Calculated properties

Formula, Case, Method, Remark, "Binding energy of occupied level 7 (counted from the highest, with levels of like energy grouped) [eV]", "Binding energy of occupied level 8 (counted from the highest, with levels of like energy grouped) [eV]", "Binding energy of occupied level 9 (counted from the highest, with levels of like energy grouped) [eV]", "Binding energy of occupied level 10 (counted from the highest, with levels of like energy grouped) [eV]", "Binding energy of occupied level 11 (counted from the highest, with levels of like energy grouped) [eV]", "Binding energy of occupied level 12 (counted from the highest, with levels of like energy grouped) [eV]"
gaseous Mg(NMe2), name: (dimethylamido)magnesium, G0W0@ωB97X-D3(BJ)//ωB97X-D3(BJ), not checked against measurements, 14.4, 14.8, 15.2, 19.3, 22.2, 26.4